formula  symmetry  system  method  remark  mean high-frequency relative permittivity  polarization-averaged long-wavelength refractive index
Al2Te2S  P1, #1  -  r2SCAN meta-GGA  -  6.562  2.562
LiIrSe2 (lithium iridium selenide)  P-3m1, #164  on the lattice of LiIrS2  DFT (PBEsol)  doubtful  19.66  4.434
MgLaCuP2 (magnesium lanthanum copper phosphide)  P3m1, #156  -2.4% biaxial strain in the (11-20) plane  DFT (PBEsol)  doubtful  14.69  3.833
ordered MgSbS2Br0.5Cl0.5  Cm, #8  -  DFT (PBEsol)  -  7.254  2.693